First-principles data

[r2SCAN+rVV10 shifted to the HSE06 gap] AgAuBr2 (space group C2/m): 589 nm refractive index for polarization 45° off the c-axis = 2.27, refractive index along the b axis at 589 nm = 2.42, refractive index at 589 nm in a direction 41° from the a axis = 2.52
[r2SCAN+rVV10 shifted to the HSE06 gap] monoclinic CrSbS3 (space group #11): calculated absorption threshold measured from the band-gap energy = 0.26 eV, E_onset (direct absorption, α = 10/μm) = 1.36 eV, α_dir(589 nm) = 11 per μm, ideal PCE at 0.5 μm absorber thickness (direct transitions only) = 23.4 %
[r²SCAN] monoclinic NpPaZn2O8 (space group #12): average QTAIM atomic volume of Zn = 9.6 Å^3, average QTAIM atomic volume of Pa = 15.9 Å^3, average QTAIM atomic volume of Np = 13.5 Å^3, average QTAIM atomic volume of O = 13.3 Å^3
[r²SCAN] orthorhombic Hf2SrS4 (space group #63): calculated band gap in the presence of spin-orbit coupling = 0.00 eV
[r²SCAN] orthorhombic Al3Cu2Ba (space group #63): color coordinate L* = 80, colour parameter a* = 1, CIE b* = -1, CIE 1976 a,b chroma = 1
[r²SCAN] orthorhombic AlV3C (space group #63): Drude plasma energy ħΩ_p = 2.52 eV, rms band velocity at the Fermi level = 2.64 ×10⁵ m/s, electrical resistivity times electron MFP = 22.5 ×10⁻¹⁶ Ω m², ω_p,min = 1.84 eV, ω_p,max = 2.93 eV, resistivity × MFP along the best axis = 17.1 ×10⁻¹⁶ Ω m²
[r²SCAN] hexagonal AlNi3Zr2 (space group #194): average volume per atom = 15 Å³/atom
[r²SCAN] tetragonal Pd5NiP (space group #123): largest sphere-integrated spin magnetic moment = 1.36 μB
[r²SCAN] Cs3MgH5 (space group I4/mcm): ΔH_f = -0.3 eV/atom
[HSE06] 1T-MoS2: calculated band-gap energy = 0.0 eV
[r²SCAN] Ho(CH3ON)2(HCO2)3 (space group C2): bulk elastic modulus = 40 GPa
[r²SCAN] hexagonal Zn6Y2Ba (space group #191): hyperbolic bandwidth = 0.00 eV, mean imaginary dielectric constant ε₂ due to interband transitions at wavelengths of 800 to 2500 nm = 39